DFT results

Crystal  Symmetry  Theory  Mean atomic volume [Å^3/atom]
tin lead telluride (Sn3PbTe4)  Pm-3m  GGA-PBEsol  31.6
PdAg  Fddd  r²SCAN  16.0